an extra B atom in amorphous Ru50Ta50, in one cell, at the highest saddle of the easiest endless path, with nearby atoms Ru 1.97, Ru 2.00, Ru 2.00, Ta 2.25, Ru 2.51 Å away / r2SCAN (remark: a learned potential made the glass) / lowest of three B normal-mode frequencies (imaginary), host fixed: 265 cm⁻¹ / frozen-host B vibrational frequency ν2 (second of three in ascending order): 694 cm⁻¹ / highest of the three B vibrational frequencies with host atoms fixed: 786 cm⁻¹